Computed values

rev-vdW-DF2 predicts that decomposition of Al(Me-amd)(CH3)* to Al(Me-amd)* + CH3* on copper (111) (Me-amd: N,N'-dimethylacetamidinate) (remark: this method puts whole depositions too far uphill) has a reaction energy E_rxn, non-interacting separate adsorbates of 0.64 eV.
r²SCAN predicts that an O atom (bonded to 1 In, 1 Ga and 2 Zn; 3.90 Å from the defect) at interstitial H (charge -1; as a hydroxyl; nearest metals Zn at 2.4 Å, In at 2.7 Å, In at 3.1 Å, Ga at 3.1 Å and Ga at 3.2 Å) in a-InGaZnO (In:Ga:Zn = 4:1:1) (remark: such values missed their lab check; a learned potential made the glass; it may ionize in a larger cell; metals trap two of the electrons, and in HSE06 such forms are almost never as stable as charge +1; includes a lasting rearrangement of the glass) has a C_Q(¹⁷O) of -3.51 MHz and an EFG tensor asymmetry of 0.69.
r2SCAN+rVV10 predicts that vacancy-compensated Gd-doped Pca2₁ HfO2, Gd on 12.5% of cation sites and vacancies on 3.12% of O sites (clamped to the polar phase's (001) plane at +2% biaxial strain, in its own lowest orientation, one quasi-random Hf28Gd4O62 cell) (remark: not checked against measurements) has an energy relative to the polar orthorhombic Pca2_1 film of -17.1 meV per formula unit.
r²SCAN predicts that an In atom (bonded to 6 O; to 7 O without the defect; 2.64 Å from the defect) at an O vacancy (charge 0; the missing O was bonded to 3 In and 1 Ga; nearest metals Ga at 1.6 Å, In at 2.0 Å, In at 2.6 Å, In at 2.6 Å and In at 3.6 Å) in a-InGaZnO (In:Ga:Zn = 3:2:1) (remark: such values missed their lab check, which had only other elements; a learned potential made the glass) has a ¹¹⁵In nuclear quadrupole coupling constant (C_Q) of -270 MHz and an EFG tensor asymmetry of 0.66.
HSE06 predicts that the (Be_Ga + Hf_Ga) complex in beta-gallium oxide (charge +1, spin 1/2, on the Ga site with 4 O at a mean 1.84 Å and the Ga site with 6 O at a mean 2.00 Å, about C1 symmetry, nucleus: O with 1 Be at 1.60 Å and 2 Ga at 1.83 to 1.94 Å, 2.66 Å from the atom with the most spin) has a p-orbital spin population in the atom's PAW sphere of 0.021 electrons.
harmonic transition-state theory on optB88-vdW//rev-vdW-DF2 predicts that NH3* → NH2* + H* on Mo(321) already carrying 3.6 × 10¹⁴ N(CH3)2/cm² (1.11 nm² cell) (remark: the same calculation in rev-vdW-DF2 missed its lab check on clean surfaces' barriers; any barrier to entering the layer is left out) has a log10 of the reactive sticking probability at 300 °C, assuming no blocking by the layer of -2.1.
r2SCAN+rVV10 predicts that the band of the antisymmetric N-H stretch of weakly hydrogen-bonded NH2 bonded to Si (3 modes per cell) at the reacting site before the step N-H* + Ru(EtCp)(dmpd) → N-Ru(EtCp)* + Hdmpd (dmpd = 2,4-dimethylpentadienyl) on (0001) surface of β-Si3N4 bearing 6.0 NH2 and 6.0 NH per square nanometer (1.5 nm² cell) (remark: such values missed their lab check in r2SCAN+rVV10; rough for a hydrogen-bonded group) has an anharmonic wavenumber estimated from a Morse potential of 3441 1/cm.
HISS gives Si_Al in theta-alumina (C2/m) (on the Al site with 4 O neighbours at a mean 1.77 Å, net spin 0 μB at charge +1 and 1 μB at charge 0) (remark: one charge is never the lowest (negative U); such values missed their lab check) a relaxation energy in charge state +1, from the equilibrium geometry of charge state 0 of 2.86 eV, a dimensionless Huang–Rhys coupling constant S for the defect relaxing in charge state +1 from its charge 0 geometry of 45, a ħΩ (charge +1, +1/0 configuration coordinate) of 61 meV, a ħΩ (charge 0, +1/0 configuration coordinate) of 66 meV and a spectral width of the emission at T = 0 K (h⁺ capture, initial q = 0) of 1.02 eV.
PBEsol predicts that the band of the rock of CH3 bonded to Si (the higher in wavenumber of 2 such; one mode per cell) at the reacting site after the step SiMe3* → SiMe2* + Me* (earlier: SiMe3(NMe2) dissociates at its bond to NMe2) on Ru(0001) (clean) (1.0 nm² cell) (remark: such values missed their lab check in r2SCAN+rVV10; the product may have lower forms) has an ω_harm of 796 1/cm.
r2SCAN with a full core hole gives an O atom (neighbours Ga at 1.86 Å (which has 4 O), Zn at 2.01 Å (4 O), Zn at 2.01 Å (4 O), Zn at 2.18 Å (4 O); 2.73 Å from the defect) at an O vacancy (charge +2; the missing O was bonded to 4 Zn; nearest metals Zn at 2.1 Å, Zn at 2.4 Å, Zn at 2.5 Å, Zn at 2.9 Å and Ga at 3.0 Å) in amorphous Ga-Zn oxide (Ga:Zn = 1:2) (1 eV broadening, energy scale calibrated to ZnO's measured peak) (remark: not checked against measurements; a learned potential made the glass; includes a lasting rearrangement of the glass) a peak absorption cross section at the oxygen K edge (1st peak out of 3) of 0.99 Mb, a σ_peak (O K-edge, 2nd of 3 peaks) of 1.15 Mb and a σ_peak (O K-edge XAS, peak 3 of 3) of 0.36 Mb.
LC-ωPBE-D3(BJ)/SMD//B3LYP-D4 gives the aqueous-phase attack of the HF2⁻ ion that cleaves the Si–N bond of Si(NH2)2(OH)-NHSiH3 (a cluster representing silicon nitride) (6 further explicit waters, etchant at 1 mol/L, associative path) (remark: this method missed its lab check; probably overstates the barrier, as another protonated group would leave first; a lower path may exist; ωB97M-V's Si-N barriers are far below those from measured etch rates) a Δ‡G at 25 °C (greatest increase from the reactants or any preceding local minimum) of 62.1 kJ/mol and a per-bond log10 TST rate (rate in s⁻¹) for 1 M etchant at T = 25 °C of 1.9.
CCSD(T)//ωB97X-D3(BJ) predicts that the gas-phase dissociative ionization e⁻ + GaCl2(OiPr) → GaCl2⁺ + OiPr + 2 e⁻ (remark: not checked against measurements) has a thermochemical reaction threshold ΔE(0 K) of 12.06 eV.
HSE06 on r2SCAN geometries gives an O atom (bonded to 2 In and 2 Zn; to 2 In and 1 Zn without the defect; 3.90 Å from the defect) at interstitial H (charge -1; as a hydroxyl; nearest metals In at 2.6 Å, In at 2.7 Å, Ga at 2.7 Å, In at 2.8 Å and In at 3.0 Å) in amorphous In-Ga-Zn oxide (In:Ga:Zn = 2:1:2) (remark: such values missed their lab check; a learned potential made the glass; it may ionize in a larger cell; metals trap two of the electrons, and in HSE06 such forms are almost never as stable as charge +1; includes a lasting rearrangement of the glass) a C_Q(¹⁷O) of 3.69 MHz.
transition-state theory on r2SCAN+rVV10 gives a single Co adatom on Ta(110) with Mo in a quarter of its top layer (remark: not checked against measurements; functionals disagree on its spin; the added element's arrangement is assumed; the prefactor is assumed, and may be tenfold off) a per-path rate constant for adatom exchange with a surface atom at 25 °C of 3.8e-10 s⁻¹, a per-path rate constant for adatom exchange with a surface atom at 100 °C of 9.5e-06 s⁻¹, a per-path rate constant for adatom exchange with a surface atom at 250 °C of 0.97 s⁻¹ and a per-path rate constant for adatom exchange with a surface atom at 400 °C of 580 s⁻¹.
RPBE//rev-vdW-DF2 gives SiCl3N(C(CH3)(NCH3))(CH3)(ads) → SiCl2N(C(CH3)(NCH3))(CH3)(ads) + Cl(ads) on NiSi(010) with Ni/Si termination (axes b < a < c) (remark: may include a sideways shift of the top layer, which this method favours; the saddle is mainly another motion than the bond's breaking) an ETS relative to the gas-phase reactant of 0.97 eV.
r2SCAN+rVV10 predicts that a surface O atom (bonded to 4 La; 1.1 Å below the adsorbate-free surface's top heavy atom) beside reacted EtSH (split into C2H5S (on La) and H (on O)) on bare h-La2O3(0001) (coverage 0.83 per nm²) (remark: other products may be lower) has a shortest O–La bond length of 2.36 Å and a largest bond length d(O–La) of 2.41 Å.
HSE06 gives Ni_Hf in hafnon (hafnium silicate) (charge -2, spin 1, about C2v symmetry, nucleus: Si with 4 O at 1.61 to 1.64 Å, 3.71 Å from the atom with the most spin, mean of 2 alike) (remark: the isotropic part lacks core polarization) a ²⁹Si a_iso of -1.51 MHz and a b(²⁹Si) (A∥ = a + 2b) of -0.43 MHz.
r2SCAN+rVV10 gives polar orthorhombic (Pca21) HfO2 with K on 6.25% of the cation sites and compensating vacancies on 4.69% of the O sites (stress-free, one quasi-random Hf30K2O61 cell) (remark: the polar phase is strongly distorted) a V per cation of 33.44 Å^3 and a mean polar shift of the anions from ideal fluorite positions of 0.251 Å.
r²SCAN gives the (Ga_Zn + V_In) complex in InGaZnO4 (IGZO) (P2/m) (with its cations ordered, on the In site with 6 O neighbours at a mean 2.19 Å, net spin 2 μB at charge +2 and 1 μB at charge +1) (remark: the same atoms are lower as another defect; one charge would lose its carrier to a band; such values missed their lab check) a ħΩ (charge +2, +2/+1 configuration coordinate) of 23 meV, a relaxation energy in charge state +1, from the equilibrium geometry of charge state +2 of 0.58 eV, a dimensionless Huang–Rhys coupling constant S for the defect relaxing in charge state +1 from its charge +2 geometry of 13, a ħΩ (charge +1, +2/+1 configuration coordinate) of 32 meV and an emission FWHM at 0 K for electron capture in charge state +2 of 0.42 eV.
rev-vdW-DF2 predicts that the reaction ZrCp2Cl2* → ZrCpCl2* + (Cp)* on Al-terminated D023-ZrAl3(110) (remark: this method missed its lab check; DFT didn't follow the whole path) has an ETS − EIS, with the adsorbed reactant as initial state of 1.18 eV and an ETS relative to the gas-phase reactant of 0.19 eV.
r²SCAN predicts that a Ga atom (bonded to 4 O; to 5 O without the defect; 3.86 Å from the defect) at an O vacancy (charge +2; the missing O was bonded to 2 Ga and 1 Zn; nearest metals Ga at 1.6 Å, Ga at 2.0 Å, Zn at 2.4 Å, Ga at 3.3 Å and Zn at 3.3 Å) in a-InGaZnO (In:Ga:Zn = 1:3:6) (remark: not checked against measurements; a learned potential made the glass; includes a lasting rearrangement of the glass; without the cell's charged background, about 0.2 eV higher per unit of positive charge; with the core hole its sign may differ) has a Ga 1s XPS binding energy shift (initial-state approximation) referenced to the mean of all Ga sites in the defect-free film of 0.33 eV and an initial-state ΔBE(Ga 1s) vs. the same atom without the defect of 0.42 eV.
PBE0-D3(BJ)/SMD//B3LYP-D4 predicts that aqueous-phase scission of the indium–nitrogen bond in InF2(H2O)-NHIn(OH)2(H2O) (a molecular model for InN) by the OH⁻ ion (3 further explicit waters, etchant at 1 mol/L, hydrolysis) (remark: this method missed its lab check; the change with temperature is unreliable; the metal has fewer neighbors than in many solids, so may react far more easily than its film; the metal may hold too few waters; ωB97M-V's barriers on metals are below measured ones; forms with a further bridge, which can be much lower, were left out) has a per-bond log10 TST rate (rate in s⁻¹) for 1 M etchant at T = 80 °C of 3.4.
TASK gives a regular Si-Si bond with added OH near the interface of Si4O5N2 on Si(001) (1.0 Å into the Si from interface 1) (remark: one site in one model; a lower structure may be missing; the defect moves or rebonds away from this site; the same calculation in HSE06 missed its lab check) a thermodynamic charge-state transition energy (+1/-1) from the top of the silicon valence band of 0.66 eV.
PBEsol ΔSCF on r2SCAN+rVV10 geometries predicts that a C atom (bonded to 3 H and N; C-N 1.46 Å) of intact adsorbed Zr(NMe2)4 on bare monoclinic ZrO2(-111) (coverage 0.75 per nm²) (remark: not checked against measurements; at best metastable, as a reacted form is lower) has a shift in C 1s binding energy from C bonded to 3 H and N in gas-phase Zr(NMe2)4 (mean over 8 atoms) of -0.25 eV.